Calculated properties

According to MACE-MPA-0 (machine-learned potential), Ta₂Ru₂Al (space group P4/mbm) has a wavenumber of the lowest-lying optical phonon at the Brillouin zone centre (negative if imaginary) of -43.66 1/cm.